Computed values

| Formula | System | Functional | Remark | Thermodynamic charge transition level ε(+2/+1) referenced to the In₀.₅Ga₀.₅As valence band maximum [eV] |
|---|---|---|---|---|
| Ga_As near the Al₂O₃/In₀.₅Ga₀.₅As(110) interface | 5.1 Å into the In0.5Ga0.5As from interface 1, the upper (110) face of In0.5Ga0.5As against Al2O3, at a site bonded to 2 Ga + 2 In | HISS | one site in one model; one charge is only metastable; the same calculation in HSE06 missed its lab check | -0.21 |